DFT results

When diffusion of the pair of substitutional In and a vacancy on Al sites along the Σ3 (112)[1-10] symmetric tilt grain boundary in L12 Al3Sc is calculated with r2SCAN (remark: not checked against measurements), the segregation energy from the same defect in bulk Al3Sc (negative if bound) is -0.53 eV.